Simulation summary

Task: estimate the rVV10 result for a neutral vanadium monovacancy in VBr2I [No. 63] (calculated in a cell of 32 atoms).
Answer: N(E) within ~0.4 eV of EF 0.665 states/eV per atom, spin polarisation near the Fermi level 93.25 %, total magnetization of the cell 11 μ_B and maximum local spin moment 1.869 μ_B

Task: estimate the LDA result for Y8Ge3TeSe4 [R-3m].
Answer: N(E) within ~0.4 eV of EF 0.267 states/eV per atom

Q: What does GFN1-xTB (tight binding) give for ordered Si0.5Ge8.5C [No. 8] (dopants on nearby sites)?
A: The N(E) within ~0.4 eV of EF is 0.135 states/eV per atom.

Task: estimate the PBEsol result for an Al-on-Hf substitution in rock-salt hafnium mononitride [No. 225] (on 1 of 16 sublattice sites).
Answer: N(E) within ~0.4 eV of EF 0.277 states/eV per atom

Q: What does optB88-vdW give for Zn substituting for V in B2 VRu [Pm-3m] (1 in 16)?
A: The N(E) within ~0.4 eV of EF is 1.377 states/eV per atom.

Task: estimate the r²SCAN+SOC result for Ni6Cu4Sn3Bi [No. 8].
Answer: N(E) within ~0.4 eV of EF 0.513 states/eV per atom

Q: What does HISS give for a neutral Si monovacancy (next to 2 Ge, 2 Mo, 2 Si and 2 Ta) in TaMo3Ge4Si4 [No. 6] (calculated in a cell of 24 atoms)?
A: The N(E) within ~0.4 eV of EF is 0.261 states/eV per atom.

Q: What does r2SCAN give for a Co-on-Fe substitution (site 1 of 3) in Fe6Pt3PdNi2 [No. 123] (8.33% Co-doped)?
A: The N(E) within ~0.4 eV of EF is 0.621 states/eV per atom, the spin polarisation near the Fermi level is -52.44 %, the total magnetization of the cell is 40.65 μ_B and the maximum local spin moment is 3.155 μ_B.